Pd3V2S8 in P-3m1, No. 164 | rVV10 | energy of formation -0.68 eV per atom
In4NP2As in I-42m, No. 121 | PET-OMat-S (machine-learned potential) | energy of formation -0.09 eV per atom
C5H3Br2N in Fmm2, No. 42 | PET-MAD-S 1.6+D3(BJ) (machine-learned potential) | energy of formation -0.03 eV per atom
Sc2Pt6B in Fm-3m, No. 225 | WC (remark: doubtful: it includes the strain energy of another functional's geometry) | energy of formation -0.96 eV per atom